Task: estimate the PBEsol on HSE06 geometries result for a Li–In defect pair (Li_Ga–In_Ga) in GaN (charge 0, spin 1, about C1 symmetry, nucleus: Ga with 4 N at 1.91 to 1.96 Å, 1.96 Å from the atom with the most spin).
Answer: ⁶⁹Ga quadrupole coupling constant 11.2 MHz and ∫(ρ↑ − ρ↓) dV over the atom's Voronoi cell 0.001 electrons